First-principles data

Task: estimate the r2SCAN result for a V_O⁰ center in terlinguaite (Hg2OCl) (32-atom cell, from the pure elements).
Answer: defect formation enthalpy ΔHf 1.64 eV

Q: What does HSE06 give for a Ta_Hf⁰ center (site 2 of 2) in Hf3Ta4C7 in #12 (42-atom cell, from the pure elements) (remark: doubtful: it includes the strain energy of another functional's geometry)?
A: The defect formation enthalpy ΔHf is 0.35 eV.

Task: estimate the vdW-DF3-opt1 result for a V_Nb⁰ center in TaNbN2 in #164 (36-atom cell, from the pure elements) (remark: doubtful: it includes the strain energy of another functional's geometry).
Answer: defect formation enthalpy ΔHf 3.19 eV

Task: estimate the r2SCAN+D4 result for a neutral F interstitial in CuF3 in Im-3 (32-atom cell, F-rich) (remark: doubtful: the cells may differ in a second way, such as a distortion that only some of them made, so their differences needn't come from the stated change).
Answer: defect formation enthalpy ΔHf 1.72 eV

Q: What does vdW-DF2 give for a V_Ga⁰ center in Hf4GaN2 in #11 (28-atom cell, from the pure elements) (remark: doubtful: it includes the strain energy of another functional's geometry)?
A: The defect formation enthalpy ΔHf is 0.75 eV.

Q: What does r2SCAN give for a Nb_Al⁰ center in Nb2V3Al in #166 (24-atom cell, from the pure elements)?
A: The defect formation enthalpy ΔHf is 1.16 eV.

Task: estimate the r2SCAN+D3(BJ) result for a Se_As⁰ center in K3BiAs6Se12 in #147 (44-atom cell, from the pure elements).
Answer: defect formation enthalpy ΔHf 1.41 eV

Task: estimate the HSE06 result for a V_Ag⁰ center (site 2 of 2) in AgH2SO5 in #2 (36-atom cell, from the pure elements) (remark: doubtful: it includes the strain energy of another functional's geometry).
Answer: defect formation enthalpy ΔHf 1.57 eV

Task: estimate the MACE-MPA-0 (machine-learned potential) result for a V_La⁰ center in LaPtAs in #194 (24-atom cell, from the pure elements).
Answer: defect formation enthalpy ΔHf 4.54 eV

Task: estimate the PBEsol result for a V_Al⁰ center in MnIrCoAl in #216 (32-atom cell, from the pure elements).
Answer: defect formation enthalpy ΔHf 4.10 eV

Q: What does PBEsol give for a H_i⁰ center in ZrVSi2O7 in #5 (33-atom cell, from the pure elements)?
A: The defect formation enthalpy ΔHf is 0.66 eV.

Q: What does rev-vdW-DF2 give for an As_i⁰ center in Sr2Pd3AsP2 in #71 (32-atom cell, from the pure elements) (remark: doubtful: it includes the strain energy of another functional's geometry)?
A: The defect formation enthalpy ΔHf is 2.12 eV.

Q: What does HSE06 give for a neutral Y-on-W antisite in Y3WO7 in C2221 (44-atom cell, from the pure elements) (remark: doubtful: it includes the strain energy of another functional's geometry)?
A: The defect formation enthalpy ΔHf is -6.02 eV.

Task: estimate the rev-vdW-DF2 result for a Ga_Sb⁰ center (site 2 of 3) in In3Ga3PSb5 in #25 (24-atom cell, from the pure elements) (remark: doubtful: it includes the strain energy of another functional's geometry).
Answer: defect formation enthalpy ΔHf 0.93 eV

Q: What does r2SCAN give for a V_Ba⁰ center in Ba2RhIr3Sn4 in #115 (30-atom cell, from the pure elements)?
A: The defect formation enthalpy ΔHf is 3.58 eV.

Task: estimate the PET-OMat-S (machine-learned potential) result for a Cd_Zn⁰ center (site 1 of 4) in Cd3Zn5Te8 in #25 (32-atom cell, from the pure elements).
Answer: defect formation enthalpy ΔHf 0.06 eV